Computed values

[CCSD(T)//ωB97X-D3(BJ)] gaseous Pt(CO), name: carbonylplatinum (remark: not checked against measurements): vertical ionisation energy (VIE) = 9.36 eV, EA_v = 1.12 eV, adiabatic electron affinity Eea = 1.19 eV, vertical photodetachment energy of the anion = 1.18 eV
[rev-vdW-DF2] cleavage of hydrogen from surface-bound CH3CH(CH3)NCCH2, with CH3C(CH3)NCCH2 and H both staying adsorbed, on NiSi2(111) terminated by silicon (remark: this method missed its lab check): transition-state energy relative to the adsorbed reactant = 0.89 eV, TS energy vs. gas-phase reactant = -1.35 eV